Calculated properties

## thermal ALD of CoSi2 on Co/Si-terminated CoSi2(110) from Co(EtCp)2, then SiH2I2, doses: 10 Pa for 2 s then 100 Pa for 10 s, with 5 s purges
a mean-field microkinetic model on r2SCAN+rVV10//rev-vdW-DF2 (worse than guessing on published processes) results
remark: this model missed its lab check; growth from the precursor alone may be false; the model has no sink for the precursor's carbon, so any that stays limits growth; no growth of CoSi2, with solid SiC favoured; that may be false, as this functional puts deposition too far uphill
net growth per cycle (GPC) of Co at 400 °C: 0.00 atoms/nm²
net growth per cycle (GPC) of Si at 400 °C: 0.00 atoms/nm²